HfW [#123] by MACE-MPA-0 (machine-learned potential) => formation energy 0.35 eV/atom
Sr2TiRuO6 [P4/mbm] by PBE => formation energy -2.50 eV/atom
Y3AlN4 [#166] by PBEsol (remark: doubtful: it includes the strain energy of another functional's geometry) => formation energy -1.60 eV/atom
ordered Mg0.5Zn0.5O [#156] by PBEsol+D3 => formation energy -2.25 eV/atom
FeOsBi2I2 [#10] by SevenNet-0 (machine-learned potential) => formation energy 0.32 eV/atom
Si5C3Ge2 [#156] by SCAN => formation energy 0.15 eV/atom
ordered MoS0.5Se1.5 [#164] by r2SCAN (remark: doubtful: it includes the strain energy of another functional's geometry) => formation energy -0.78 eV/atom
Al3AsSe3 [#160] by WC (remark: doubtful: it includes the strain energy of another functional's geometry) => formation energy -0.07 eV/atom
LiAgCuTe2 [C2/m] by PBE (remark: doubtful: it includes the strain energy of another functional's geometry) => formation energy -0.13 eV/atom
Al2CS [P3m1] by MACE-MPA-0 (machine-learned potential) => formation energy -0.55 eV/atom
GeSi2O6 [C222] by LDA => formation energy -2.71 eV/atom
Mo2Ti3N5 [#139] by LAK (remark: doubtful: it includes the strain energy of another functional's geometry) => formation energy -1.15 eV/atom
CuSnO2 [#107] by LDA => formation energy -1.17 eV/atom
InAgS [Cmme] by PET-MAD-S 1.6 (machine-learned potential) => formation energy -0.05 eV/atom
SrCa2F6 [#164] by r2SCAN (remark: doubtful: it includes the strain energy of another functional's geometry) => formation energy -4.23 eV/atom
TaNb2WC4 [#25] by revPBE (remark: doubtful: it includes the strain energy of another functional's geometry) => formation energy -0.21 eV/atom